Q: What does r2SCAN + SOC + Boltzmann transport with a constant relaxation time give for scandium ruthenium germanide (Sc4Ru7Ge6) [Im-3m] (geometry optimized at the r²SCAN level) (remark: the same calculation in r2SCAN missed its lab check on Hall coefficients for a constant mean free path; the mean Hall coefficient's sign depends on the scattering that is assumed)?
A: The ordinary Hall effect (OHE) coefficient at 295 K (weak field, negative for electrons) is -11.1 ×10⁻¹⁰ m³/C.

Task: estimate the r²SCAN result for an In atom (with a share of the trapped electrons; neighbours O at 2.14, 2.17, 2.23 and 2.61 Å; nearest metal Zn at 2.66 Å; 2.4 Å from the defect) at interstitial H (charge -1; as a hydroxyl; nearest metals Ga at 2.3 Å, In at 2.4 Å, Ga at 2.6 Å, Zn at 2.6 Å and In at 2.6 Å) in amorphous mixed oxide of indium, gallium and zinc in the atomic proportions 1:2:1 (remark: not checked against measurements; a learned potential made the glass; metals trap two of the electrons, and in HSE06 such forms are almost never as stable as charge +1; includes a lasting rearrangement of the glass; without the cell's charged background, about 0.2 eV higher per unit of positive charge; with the core hole its sign may differ).
Answer: initial-state In 1s core-level binding energy shift relative to the In average in the defect-free film 0.11 eV and In 1s binding energy shift in the initial-state approximation, relative to the same atom without the defect 0.61 eV

Q: What does detailed balance with unit sticking on optB88-vdW//rev-vdW-DF2 give for IrCp(CO)2 adsorbed on Al/Ir-terminated IrAl(110) (remark: the same calculation in rev-vdW-DF2 missed its lab check on binding energies)?
A: The base-10 logarithm of the desorption rate constant in s⁻¹ at 200 °C is -10.0, the base-10 logarithm of the desorption rate constant in s⁻¹ at 300 °C is -5.0 and the base-10 logarithm of the desorption rate constant in s⁻¹ at 400 °C is -1.6.

Q: What does RPBE-D3//r2SCAN+rVV10 give for MeSH adsorbed on amorphous Si2N2O with 1.7 NH2, 3.4 OH and 3.4 NH per nm² (molecular adsorbate, areal density 0.85 nm⁻²) (remark: not checked against measurements; one small patch, and a learned potential made the glass; the surface is metastable, as it has a lower form)?
A: The adsorption energy, negative when adsorption is favourable is -0.55 eV.

Task: estimate the r²SCAN result for a Ga atom (bonded to 4 O; 2.50 Å from the defect) at an O vacancy (charge +2; the missing O was bonded to 1 Ga and 3 Zn; nearest metals Zn at 2.2 Å, Ga at 2.5 Å, Zn at 2.6 Å, Zn at 2.7 Å and Zn at 3.4 Å) in amorphous mixed oxide of indium, gallium and zinc in the atomic proportions 1:3:6 (remark: such values missed their lab check; a learned potential made the glass).
Answer: ⁷¹Ga quadrupolar coupling constant C_Q 16.7 MHz and EFG asymmetry parameter η 0.50

Q: What does r2SCAN with HSE06 band edges give for an interstitial magnesium atom in HZO [P-1] (chemically ordered alloy) (remark: the carriers may be the host's own; a lower state may be missing; such peaks were too low in GaN)?
A: The vertical emission energy for radiative hole capture by the +1 state is 3.64 eV.

Task: estimate the rev-vdW-DF2 result for the band of the O-H stretch of hydrogen-bonded OH bonded to two Al (the 3rd highest in wavenumber of 3 such; one mode per cell) at the reacting site after the step O-H* + MoF6 → O-MoF5* + HF on hydroxyl-covered (0001) face of alpha-Al2O3 with 15.3 bridged OH groups/nm² (1.4 nm² supercell) (remark: such values missed their lab check in r2SCAN+rVV10; the product may have lower forms).
Answer: harmonic vibrational frequency 3502 cm-1

Q: What does HISS give for a pair made of an interstitial hydrogen atom and silicon-site gallium in alpha-quartz silica (net magnetization 1 μB (q = +1), 0 μB (q = 0)) (remark: from an extrapolated curve; such barriers missed their lab check, and real ones can be far lower)?
A: The ΔEb for hole capture, q = 0 (classical, from potential energy curves along the configuration coordinate) is 0.07 eV and the Eb (Marcus), hole capture, q = 0 is 0.09 eV.

Task: estimate the r²SCAN result for the intrinsic-type stacking fault on the (111) plane of germanium [Fd-3m] (εxx = εyy = −2% with x and y in the plane, one per 46 Å in a periodic cell) (remark: not checked against measurements; a shift away from the gap comes only from the repetition).
Answer: calculated band-gap shrinkage 0.005 eV, VBM shift relative to the perfect crystal 0.042 eV and E_CBM − E_CBM(perfect crystal) 0.036 eV

Task: estimate the RPBE on rescaled r2SCAN geometries result for a free-standing 0.66 nm thick (100) film of Nb [Im-3m] (4 atomic layers) (remark: this method missed its lab check on elements' work functions).
Answer: work function Φ 3.44 eV

Q: What does r2SCAN+rVV10 give for MoO2Cl2 adsorbed on a full inhibitor layer of (dimethylamino)trimethylsilane (bound by SiMe3(NMe2) + H* → SiC3H9* + C2H7N; 3.9 per nm²) on non-crystalline Ta2O5 with 4.7 surface OH groups per square nanometer (1.27 nm² surface unit cell) (remark: not checked against measurements; one patch of a glass that a learned potential made; the slab has a lower form)?
A: The molecular ΔE_ads (negative for binding) is -0.40 eV.

Task: estimate the HSE result for a Si vacancy near the interface of SiO2 on the polar faces of 4H-SiC (6.4 Å into the 4H-SiC from interface 2, the C face, (000-1), of 4H-SiC against SiO2, at a site bonded to 4 C) (remark: one site in one model; this method missed its lab check).
Answer: vertical -1 → -2 trap level referenced to the VBM of 4H-SiC 2.72 eV, E_rel (q: -1 → -2, after the vertical transition) 0.32 eV, vertical -2 → -1 trap level referenced to the VBM of 4H-SiC 2.06 eV, E_rel (q: -2 → -1, after the vertical transition) 0.34 eV and ΔQ (-1/-2) 0.8 amu^½ Å